{"formula": "isolated Cu adatom on Al(111) with 25% In in the top layer", "xc": "DFT-PBEsol", "remark": "not checked against measurements; the adatom is metastable, as it's lower once it enters or rearranges the surface; the added element's arrangement is assumed", "activation barrier for atomic exchange between the adatom and the surface layer [eV]": 0.368}
{"formula": "isolated Co adatom on Cu(100) with 25% Ru in the top layer", "xc": "r2SCAN+rVV10", "remark": "not checked against measurements; the slab's magnetism may be an artefact; the added element's arrangement is assumed", "activation barrier for atomic exchange between the adatom and the surface layer [eV]": 0.829}
{"formula": "isolated Ru adatom on Ta(110) with 25% Pb in the top layer", "xc": "DFT-PBEsol", "remark": "not checked against measurements; the added element's arrangement is assumed", "activation barrier for atomic exchange between the adatom and the surface layer [eV]": 0.859}